Simulation summary

crystal	case	functional	remark	nuclear quadrupole coupling constant CQ of ⁴⁷Ti [MHz]	∫(ρ↑ − ρ↓) dV over the atom's Voronoi cell [electrons]
rutile TiO₂	oxygen–titanium divacancy, charge -1, spin 1/2, about C1 symmetry, nucleus: Ti with 6 O at 1.84 to 2.15 Å, 3.23 Å from the atom with the most spin	r2SCAN on HSE06 geometries	this charge is never the stable one	-13.4	-0.001